Simulation summary

Calculations on a shorted metal-ferroelectric-metal structure of Pca2_1 Hf₀.₅Zr₀.₅O₂(001) with W(110) as top and bottom electrodes (8 cation planes thick, ordered alloy, bcc W strained to fit the film, abrupt single-domain model, polarization counted from cubic fluorite, with Y in place of all the outermost cations and 1/2 O removed for each outermost cation at its top interface, polarized away from the top interface) with HSE06 band edges on the r²SCAN+rVV10 line-up (remark: this method missed its lab check) yield an electron barrier height for polarization directed away from the interface of 3.04 eV, an electron Schottky barrier height with polarization pointing toward the interface of 2.38 eV, a Φp (P pointing away from the interface) of 2.73 eV and a hole barrier height for polarization directed toward the interface of 3.40 eV.